Rb2Sc2As2O (I4/mmm, No. 139) | r2SCAN+rVV10 | electron occupation of the 4p subshell per rubidium atom 6.0 | mean energy of the filled rubidium 4p states measured from the valence band edge -11.82 eV | electron occupation of the 3d subshell per scandium atom 1.5 | mean energy of the filled scandium 3d states measured from the valence band edge -2.63 eV | electron occupation of the 4s subshell per arsenic atom 1.7 | mean energy of the filled arsenic 4s states measured from the valence band edge -9.58 eV
Sr2YZrO6 (P21/c, No. 14) | DFT (r2SCAN) | (ρλ)_max (worst transport axis) 63.2 ×10⁻¹⁶ Ω m² | current spin polarisation P -100 %
Ti3Ta (Cmcm, No. 63) | DFT (r2SCAN) | average atomic basin volume of titanium from Bader analysis 14.2 Å³ | average atomic basin volume of tantalum from Bader analysis 27.3 Å³
La3Cu2Zn7 (R-3m, No. 166) | DFT (r2SCAN) | small-sphere absorption in water over the 400–700 nm range 17 μm²/μm³ | small-sphere absorption in water over the 700–1350 nm range 4.0 μm²/μm³
Ni(NH3)2Br2 (C2/m, No. 12) | r2SCAN+U+rVV10 | C44 14.9 GPa | C55 13.1 GPa | C66 14.9 GPa | C15 3.3 GPa | C25 3.5 GPa | C35 2.1 GPa
HfIrAu (I4mm, No. 107) | DFT (r2SCAN) | Hf-5d N(EF) per eV per Hf atom 0.42 | Ir-5d N(EF) per eV per Ir atom 0.61 | Au-5d N(EF) per eV per Au atom 0.027
CuGa4AlTe8 (P-42m, No. 111) | r2SCAN+rVV10 | Cu–Te nearest-neighbor distance 2.56 angstrom | Ga–Te nearest-neighbor distance 2.61 angstrom | Al–Te nearest-neighbor distance 2.63 angstrom
Ra2SrOsO6 (I4/m, No. 87) | DFT (r2SCAN) | DOS at the Fermi level 0.55 per eV per atom